First-principles data

W2S3Se (P-3m1)
functional: GFN1-xTB (tight binding)
V/N: 17 Å³/atom

TaTe2 (P6_3/mmc)
functional: PBE+D3(BJ)
lowest zone-center optical phonon frequency (negative if imaginary): 21.22 cm^-1

Sn4C3Ge (P-43m)
functional: GGA-PBE
empirical Vickers hardness estimate: 8.203 GPa
aggregate compressional wave velocity VP: 5.103 km s⁻¹
isotropic aggregate VS: 2.951 km s⁻¹
Debye temperature from elastic constants: 362.9 K

Cd2Hg2S2TeSe (Pm), +2.4% uniaxial strain along [001]
functional: GGA-PBE
cell length a: 7.611 Å
unit cell dimension b: 4.335 Å
lattice parameter c: 7.795 Å
volumetric mass density: 6.193 g/cc
mean nearest-neighbour (NN) spacing: 2.645 Å
distance from selenium to the closest atom in its first coordination shell: 2.689 Å

Bi2InGaO6 (P-6m2), at the lattice parameters of Y2InGaO6
functional: r²SCAN
calculated E_gap: 1.6 eV

SnGeSeTe, two-dimensional structure, uniaxial strain of +0.8% parallel to the shortest primitive vector
functional: rev-vdW-DF2
remark: doubtful
conduction band minimum below the vacuum level: 3.5 eV

Sr2FeNbO6 (P4/mmm), at the lattice parameters of Ba2FeNbO6
functional: r²SCAN
electronic density of states near the Fermi level (within about 0.2 eV): 0.145 states/eV per atom
spin polarization near the Fermi level: -60.16 %
largest atomic spin magnetic moment: 4.030 Bohr magnetons

K6ZnS4 (P63mc), +1.5% uniaxial strain along [11-20], other dimensions held
functional: r²SCAN
remark: doubtful
direction-averaged hole mass mh (harmonic mean): 1.557 m_0